Calculated properties

crystal  space group  method  remark  E_form [eV/atom]
Pt₅PdTe₆S₆  Cm  BEEF-vdW  doubtful: it includes the strain energy of another functional's geometry  -0.3